Computed values

- SiCl4 on anatase TiO2(101) after fluorination to 5.2 terminal and 5.2 bridging F per nm², 0.86 intact molecules per nm²: r²SCAN+rVV10 shortest nonbonded distance from adsorbate Cl to surface Ti 4.16 Å, largest change in Si-Cl bond length on adsorption 0.004 Å